First-principles data

Crystal  Space group  Case  Theory  Remark  Mean in-plane Cauchy stress at a biaxial strain of 26% [GPa]  Mean in-plane Cauchy stress at a biaxial strain of 28% [GPa]  Mean in-plane Cauchy stress at a biaxial strain of 30% [GPa]
CoSi2  Fm-3m  CaF2-type, (100) biaxial tension, equal in-plane strains, zero out-of-plane normal stress  DFT-PBEsol  past the first instability in r2SCAN  32.6  32.2  31.8